At the a mean-field microkinetic model on optB88-vdW//rev-vdW-DF2 (worse than guessing on published processes) level, thermal atomic layer deposition of Rh on Rh(211) using Rh(CH2CHCH2)(CO)2, O3 and H2, pulsed in that order (doses: 10 Pa for 2 s then 100 Pa for 10 s then 100 Pa for 10 s, with 5 s purges) (remark: this model missed its lab check; every site acts as a step edge in the model; the precursor already loosens a ligand as it lands; the model has no sink for the precursor's carbon, so any that stays limits growth) shows a minimum ALD-window substrate temperature (50–400 °C scanned) of 75 °C.
At the a mean-field microkinetic model on optB88-vdW//rev-vdW-DF2 (worse than guessing on published processes) level, ruthenium thermal ALD on the Ru(0001) surface by alternating RuOF4 and HCOOH pulses (doses: 10 Pa for 2 s then 100 Pa for 10 s, with 5 s purges) (remark: this model missed its lab check; the window has gaps; near this end, the outcome rests on a by-product's vapour pressure, which is very unsure; near this end, the cycles swing, perhaps falsely, and their mean is taken; near this end, growth may be false, as it's under a layer whose volatility is assumed) shows a minimum ALD-window substrate temperature (50–400 °C scanned) of 150 °C.
According to a mean-field microkinetic model on r²SCAN+rVV10//rev-vdW-DF2 (worse than guessing on published processes), thermal ALD of Ir on Ir(111) from Ir(CH2CHCH2)3, then CH3CH2I, then H2 (doses: 10 Pa for 2 s then 100 Pa for 10 s then 100 Pa for 10 s, with 5 s purges) (remark: this model missed its lab check; the precursor already loosens a ligand as it lands; the model has no sink for the precursor's carbon, so any that stays limits growth) has a minimum ALD-window substrate temperature (50–400 °C scanned) of 100 °C.
According to a mean-field microkinetic model on rev-vdW-DF2 (worse than guessing on published processes), thermal RhSi ALD (first pulse: [RhCl(PF3)2]2, second pulse: SiH2Cl2, substrate: Si-terminated RhSi(011), prototype: MnP, axes: b < a < c) (doses: 10 Pa for 2 s then 100 Pa for 10 s, with 5 s purges) (remark: this model missed its lab check; growth from the precursor alone may be false; some by-products' volatility is assumed; saturation is unsure, as dense layers rebuild the surface; the film may be impure; a dose's limit may be the assumed depth at some temperatures) has a minimum ALD-window substrate temperature (50–400 °C scanned) of 250 °C and an atomic layer deposition window, upper temperature (scanned 50–400 °C) of 375 °C.
According to a mean-field microkinetic model on RPBE//rev-vdW-DF2 (worse than guessing on published processes), molybdenum thermal ALD on the Mo(110) surface by alternating MoF5 and SiH4 pulses (doses: 10 Pa for 2 s then 100 Pa for 10 s, with 5 s purges) (remark: this model missed its lab check; some by-products' volatility is assumed) has a minimum ALD-window substrate temperature (50–400 °C scanned) of 150 °C and an atomic layer deposition window, upper temperature (scanned 50–400 °C) of 400 °C.